compound	symmetry	functional	frequency of the lowest Γ-point optical mode (negative values denote imaginary frequencies) [cm^-1]
Ti2YS	R3m, No. 160	SevenNet-l3i5 (machine-learned potential)	62.01
Ga5PBi2Sb2	R3m	PET-OMAD-S (machine-learned potential)	24.57